wurtzite AlN (P63mc), C on N's site next to C on N's site, charge +3, spin 1/2, about Cs symmetry, nucleus: N with 4 Al at 1.85 to 1.90 Å, 3.33 Å from the atom with the most spin by DD-PBE0 on HSE06 geometries => isotropic ¹⁴N hyperfine coupling a 4.54 MHz, axial ¹⁴N hyperfine coupling b (A∥ = a + 2b) 1.32 MHz, quadrupole coupling eQVzz/h of ¹⁴N -0.19 MHz, net spin on the atom (in its Voronoi cell) 0.024 electrons